CoNiCu in P3m1, at 8 GPa | optB88-vdW | theoretical bandgap energy 0.0 eV